Calculated properties

When a neutral C vacancy in Ti3SiC2 (P63/mmc) (removed C referred to the pure element) is calculated with DFT (r2SCAN) (remark: not checked against measurements), the energy of formation is 2.7 eV.

We ran TASK on r2SCAN geometries on cubic SiC (3C, F-43m) with 6.25% of the carbon atoms replaced by thallium (3.0×10²¹ cm⁻³) (periodic charge-neutral doping, pristine r2SCAN lattice constants, SOC not included) (remark: not checked against measurements; the valence band edge is ill-defined) and found that its calculated average energy of the spin-minority Tl p gap state, referenced to the valence-band maximum is 1.62 eV, its calculated bottom of the minority-spin Tl p level in the gap above the valence band edge is 1.07 eV, its calculated top of the minority-spin Tl p level in the gap above the valence band edge is 2.13 eV, its occupation of the Tl p level in the gap, minority spin is 81 % and its minority-spin Tl p gap-level weight on Tl is 32 %.

We ran LAK on r2SCAN geometries on GaAlAs2 (P-4m2) with Si on 3.12% of the Ga sites (3.4×10²⁰ cm⁻³) (ordered alloy, periodic array of neutral dopants, at the undoped r2SCAN lattice, no spin-orbit coupling) (remark: not checked against measurements) and found that its Fermi energy referenced to the CBM (RBA, dopant-free host, same electron density) is 0.314 eV and its Fermi-level DOS of the undoped crystal in the rigid-band approximation (RBA) at the same electron density n is 3.6e+21 per eV per cm³.

We ran DFT (r2SCAN) on an excess In atom in non-crystalline Ta3N5 (Fermi level in the centre of the gap) (remark: not checked against measurements; a learned potential made the glass) and found that its ground-state charge state is 3 e.

When the O(N)–Y(Al) center in wurtzite AlN (charge 0, spin 1/2, about C1 symmetry, nucleus: Al with 4 N at 1.86 to 1.90 Å, 3.09 Å from the atom with the most spin) is calculated with DD-PBE0 on HSE06 geometries (remark: this charge is never the stable one; the sign means little, as η is near 1), the quadrupole coupling constant C_Q(²⁷Al) is 2.21 MHz.

We ran r2SCAN on HSE06 geometries on the Al(Ga)–Be(Ga) center in wurtzite GaN (P63mc) (charge 0, spin 1/2, about Cs symmetry, nucleus: Ga with 4 N at 1.94 to 1.95 Å, 4.39 Å from the atom with the most spin, mean of 2 alike) and found that its nuclear quadrupole coupling constant (NQCC) of gallium-69 is 2.09 MHz and its spin density integrated over the atom's Voronoi cell is 0.001 electrons.

We ran RPBE//rev-vdW-DF2 on SiH3CH3 adsorbed on a Co/Si-terminated CoSi(100) slab already carrying 3.2 Me-amd per nm² (1.56 nm² cell, Me-amd: N,N'-dimethylacetamidinate) (remark: the same calculation in rev-vdW-DF2 missed its lab check on clean surfaces; it may split as it lands; the layer has a lower arrangement that the search missed) and found that its ΔE_ads (negative for stable adsorption) is 0.82 eV.

We ran r2SCAN+rVV10 on the reaction Si-C + CH3OH → Si-OCH3 + H-C of one molecule with one Si-C bond in amorphous silicon oxycarbide with 9% C and no H (modelled as Si42C10O64) (at one 1.93 Å bond picked as typical, with the attacked Si bonded to 2 O and 2 C, and the leaving C to 4 Si at angles of 109°, 113° and 117° to the bond) (remark: the glass is a bond-switching model; other bonds change too) and found that its zero-point vibrational energy correction for the pre-reactive complex with respect to the separated molecule and glass is 0.11 eV and its zero-point contribution to the energy of reaction (referenced to the isolated molecule and pristine glass) is 0.12 eV.

We ran HSE06 on r2SCAN geometries on a Ga atom (bonded to 6 O at 1.92 to 2.13 Å) in InGaZnO4 (amorphous, quench rate = 3 K/ps) (non-defective cell, melt-quench realization 6) (remark: such values missed their lab check; a learned potential made the glass) and found that its ⁷¹Ga quadrupole coupling constant (C_Q) is 13.9 MHz.

We ran hybrid DFT (HSE06) on a Si dangling bond (backed by one Ge, one O and one Si) with added Cl near the interface of SiO2 on Si0.5Ge0.5(001) strained to Si (0.7 angstroms inside the Si0.5Ge0.5 from interface 2) (remark: one site in one model; the site was built around H, so may be tight; a lower structure may be missing; not checked against measurements) and found that its E_b(Cl) at constant q = 0 (vs. free Cl atom, E_b > 0 means bound) is 2.63 eV, its binding energy relative to an isolated Cl atom (positive if bound) with the Fermi level at the valence band maximum of Si0.5Ge0.5 is 2.52 eV, its Cl binding energy relative to the gas-phase atom (positive when bound, E_F midway between the VBM and CBM of Si0.5Ge0.5) is 2.63 eV and its binding energy with respect to free atomic chlorine for a Fermi level at the Si0.5Ge0.5 conduction-band edge (positive means favourable) is 2.63 eV.

We ran rev-vdW-DF2 on the elementary step N2O* → NO* + N* on CO-covered Ru(0001) with 9.8 preadsorbed CO per nm² (1.02 nm² surface supercell) (remark: the barrier may be too high, as the path starts above the reactants' lowest state) and found that its N–N separation in the transition state of the bond undergoing scission is 1.53 Å, its TS imaginary mode frequency with a frozen slab (absolute value) is 155 1/cm, its Bader charge on the adsorbate in the transition state (net) is -0.69 e and its change in forward activation energy on including zero-point energy is -0.08 eV.

We ran harmonic transition-state theory on RPBE//rev-vdW-DF2 on the dissociation of adsorbed Ti(CH3)Cl2 into adsorbed Ti(CH3)Cl and Cl on the N/Ti-terminated TiN(100) surface and found that its lg(k_fwd/s⁻¹) at 200 °C is 1.6, its lg(k_fwd/s⁻¹) at 300 °C is 3.5, its lg(k_fwd/s⁻¹) at 400 °C is 4.8 and its common logarithm of the rate constant of the back reaction in s⁻¹ per site, at 300 °C and unit coverages is 8.3.

When the ligand transfer F* + SnCl4 → Cl* + SnFCl3, which hands Cl to a top Mg atom (originally bonded to 5 F) on MgF2 surface with (110) orientation (surface unit cell of 1.58 nm²) is calculated with ωB97M-V//r2SCAN+rVV10 (remark: not checked against measurements), the initial-state adsorption energy E_ads (negative values indicate binding) is -1.29 eV, the ΔE_rxn (separated reactants → adsorbed products, before desorption) is -0.92 eV and the ΔE (separated reactants → separated products, most stable surface structure found) is 1.17 eV.

When the band of the rock of BH2 bonded to two Ge (mixed with the twist of BH2 bonded to two Ge; one mode per cell) at the reacting site after the step B2H6(g) → BH3* + BH3(g) (at two bonded surface atoms (bare Ge and bare Ge)) on Ge(110) surface with all other sites capped by H (1.4 nm² supercell) is calculated with r2SCAN+rVV10 (remark: the product may have lower forms), the band composition (share of the assigned motion) is 62 %.

When the reaction (CH3)2NNH2* → N(CH3)2* + NH2* on Rh(111) precovered with 2.5 Me-amd per nm² (1.57 nm² cell, Me-amd: N,N'-dimethylacetamidinate) is calculated with harmonic transition-state theory on r2SCAN+rVV10//rev-vdW-DF2 (remark: the same calculation in rev-vdW-DF2 missed its lab check on clean surfaces' barriers; any barrier to entering the layer is left out; the slab's lower magnetic state isn't used; may be too fast, as any rise to the separated fragments isn't counted), the log10(s_r) at 300 °C, with s_r the reactive sticking coefficient without blocking by the layer is 0.0.

We ran r2SCAN+rVV10 on the band of the symmetric Hf-O stretch of O bonded to two Hf and Mo (mixed with the antisymmetric Mo-F stretch of F bonded to Hf and Mo; Hf-O stretch of OH bonded to two Hf; one mode per cell) at the reacting site before the step O-MoF5* + H2O → O-MoF4(OH)* + HF (earlier: MoF6 binds at O-H and loses F as HF) on hydroxylated monoclinic HfO2(-111) slab carrying 2.3 bridging and 2.3 terminal OH groups per square nanometer (1.3 nm² supercell) (remark: other bonds also changed, which the equation doesn't show; less sure, as it couples to atoms that were held) and found that its band composition (share of the assigned motion) is 37 %.

When Pmc21 MgZnO2 doped with 2.6×10^21 cm^-3 Nb on Mg sites (12.5% substitution) (neutral dopants arranged periodically in an ordered alloy, fixed undoped r2SCAN cell, without spin-orbit interaction) is calculated with DFT (r2SCAN) (remark: not checked against measurements), the VBM shift upon doping, with host-core alignment is -0.140 eV, the spectral weight retained by the valence band edge is 89 %, the Nb contribution to the valence band maximum is 0.7 %, the valence band edge spin splitting (minority minus majority) is 0.021 eV, the conduction-band shift ΔE_c relative to the undoped crystal, aligned at the host cores is -0.121 eV and the spectral weight P_Km(k) of the conduction band edge state is 96 %.

We ran DFT (r2SCAN) on the V(Ge)–O(i) center in zinc-blende Si0.5Ge0.5 (an ordered alloy, charge 0, C2v symmetry, local vibrational mode: the 4th highest of 5, mostly of atoms other than the defect's O) and found that its fraction of the mode's kinetic energy on a Si atom 1.69 Å from the defect's O atom (larger fraction of 2 such atoms) is 0.39, its lesser of the fractional contributions to the mode kinetic energy from the 2 Si neighbours 1.69 Å away from the O of the defect is 0.25, its mode kinetic energy fraction on the top contributor of 4 nearby Ge atoms is 0.04, its normalized kinetic energy distribution (KED) weight of the Ge atom contributing 2nd most to the mode out of 4 nearby is 0.04, its modal KE fraction (nearby Ge, 3rd highest value of 4) is 0.03 and its modal KE fraction (nearby Ge, 4th highest value of 4) is 0.03.

We ran r2SCAN+rVV10 on a single Ni atom adsorbed on Al(111) at a biaxial strain of −1.5% (remark: this method missed its lab check on metal adatoms) and found that its adsorption energy referenced to the isolated gas-phase atom (negative if bound) is -3.806 eV.

We ran DFT (PBEsol) on randomly placed Sn atoms on Si sites in Si2Ti (Fddd) (c = 2.9/100 per lattice site, or 4% relative to Si sites only) and found that its closest Sn···Sn contact is 2.74 Å, its d_min(Sn–Ti) is 2.61 Å, its d_min(Sn–Si) is 2.57 Å, its closest Ti···Ti contact is 3.01 Å, its d_min(Ti–Si) is 2.48 Å and its closest Si···Si contact is 2.43 Å.

When the recoil ejection of MoO from the surface of MoS2 monolayer with S partially exchanged for O (0.7 × 10¹⁴ cm⁻²) (outward-normal kick to the whole MoO group incl. shared ligands, 5 Mo-S and 2 O-Mo bonds to the surface, Mo 1.63 Å below the highest atom, 1.40 nm² cell, 0 K) is calculated with PBEsol on r2SCAN geometries (remark: not checked against measurements), the frozen-fragment dissociation energy for loss of neutral MoO is 16.56 eV.

When chd adsorbed on Ir(111) precovered with 1.9 (EtCp) per nm² (1.61 nm² cell, chd: 1,3-cyclohexadiene) is calculated with RPBE//rev-vdW-DF2 (remark: the same calculation in rev-vdW-DF2 missed its lab check on clean surfaces), the ΔE_ads (negative for stable adsorption) is -0.33 eV.

We ran rev-vdW-DF2 on r2SCAN+rVV10 geometries on the reaction Si-O + H2S → Si-SH + H-O of one molecule with one Si-O bond in porous OSG (SiCOH) with CH3/Si = 2/3 (Si27C18O45H54 cell) (mean of representative bonds, n = 3) (remark: barely checked against measurements; the glass is a bond-switching model; probably about 0.2 eV too low, to judge by coupled cluster on molecules) and found that its barrier height ΔE‡ relative to the infinitely separated molecule and glass is 1.76 eV and its ΔE‡ relative to the molecule's lowest minimum beside the bond is 2.11 eV.

When a surface Al atom (bonded to 6 O; 1.7 Å below the adsorbate-free surface's top heavy atom) beside reacted HCl (split into Cl (on Al) and H (on O)) on hydroxylated α-Al2O3(1-102), with 4.1 terminal OH and 4.1 bridging OH per nm² (coverage 0.82 per nm²) is calculated with HSE06 ΔSCF on r2SCAN+rVV10 geometries (remark: its lab check passed, but had no case like this; its calibration, in a metal, may not carry over; other products may be lower), the BE(Al 2p3/2) relative to E_vac of the surface prior to adsorption (single-line experimental calibration) is 79.16 eV.

We ran LAK + defect scattering theory on interstitial O next to a vacancy of Ti in Ti5Si3 (P63/mcm) (vacancy on the 6g Ti site) (remark: not checked against measurements; only the initial slope, as a whole at.% may add far less) and found that its average residual resistivity per at.% over crystal directions, dilute limit is 78.5 μΩ cm per at.%.

When a Si atom (bonded to 3 O at 1.61 to 1.63 Å and 1 Si at 2.38 Å; 1.3 Å from the defect's centre; 2.3 Å into the amorphous SiO2 from the SiO2/HfO2 interface nearest the channel's upper face) at an O vacancy (charge 0; 2.1 Å into the amorphous SiO2 from the SiO2/HfO2 interface nearest the channel's upper face) in a stack of HfO2 on SiO2/Si(001) is calculated with HSE06 ΔSCF (remark: atoms' shifts narrowly missed their lab check; one small model of the interface; the frozen core made Si's shifts 12% too large in test molecules; includes this model's interface dipole), the ΔE_B(Si 2p) referenced to the mean E_B inside the Si without the defect is 3.00 eV.

When a Cu(La) center in A-La2O3 (charge -1, spin 1/2, about Cs symmetry, nucleus: La with 7 O at 2.33 to 2.95 Å, 4.01 Å from the atom with the most spin) is calculated with PBEsol on HSE06 geometries (remark: hardly checked against measurements for such a metal; the isotropic part lacks core polarization), the ¹³⁹La isotropic hyperfine coupling constant is 5.99 MHz and the ¹³⁹La dipolar hyperfine term A_dip (A∥ = A_iso + 2A_dip) is 2.84 MHz.

We ran HISS on a N(O) center in monoclinic O2Zr (on O bonded to 3 Zr at 2.09 Å on average, magnetization 0 μB per cell at charge +3 and 1 μB per cell at charge +2, not the lowest-energy form at charge +2) (remark: one charge is never the lowest (negative U); the spin is unsure; a lower electronic state was found; the carrier changes its orbital on the way; one vibration describes it poorly; the host also self-traps holes; such barriers missed their lab check, and real ones can be far lower) and found that its classical h⁺ capture barrier (CCD curve crossing, q_initial = +2) is 0.02 eV.

We ran DFT (r2SCAN) on In2O3:Br (Ia-3, 4.17% of O sites, [Br] = 1.9×10²¹ cm⁻³) (periodic array of neutral dopants, at the undoped r2SCAN lattice, site symmetry 1) (remark: not checked against measurements) and found that its average distance from Br to its nearest neighbors is 2.583 Å, its minimum nearest-neighbour distance of Br is 2.462 Å, its maximum Br–ligand bond length is 2.720 Å, its displacement of the Br atom from its ideal lattice site is 0.35 Å and its mean bond distance between the atom to be replaced and its first neighbours in the perfect host crystal is 2.188 Å.

When neutral Ge–Si bond hydrolysis in GeH2F–SiH3 (SiGe cluster model) in water (+3 explicit H2O, pure H2O, direct, no adduct) is calculated with DLPNO-CCSD(T)/CBS//B3LYP-D4 plus ωB97M-V/SMD solvation (remark: this method missed its lab check), the relative Gibbs energy of the pre-reactive complex (25 °C, separated reactants as zero) is 23.2 kJ/mol, the ΔG(TS) vs. isolated reactants at 25 °C (Ge–O formation, Ge–Si scission, 3 H transfers) is 182.7 kJ/mol and the product-complex free energy at 25 °C, referenced to the free reactants is -0.7 kJ/mol.

When an In atom (bonded to 6 O at 2.10 to 2.29 Å) (the lower in coupling of 2 such) in In2O3 (amorphous) (non-defective cell, melt-quench realization 7) is calculated with HSE06 on r2SCAN geometries (remark: such values missed their lab check, which had only other elements; a learned potential made the glass), the QCC C_Q for In-115 is 98 MHz.

We ran DD-r2SCAN on the Al(Si)–V(C) center in 4H-CSi (P63mc) (hexagonal (h) Si site and quasicubic (k) C site, spin moment 0 μB (q = -1) and 1 μB (q = -2), metastable at q = -1) (remark: the spin is unsure; a lower electronic state was found; such values missed their lab check) and found that its E_abs for electron photoemission to the conduction band from q = -2 (vertical) is 0.97 eV and its vertical optical emission energy, defect to valence band, charge -2 before capture is 2.54 eV.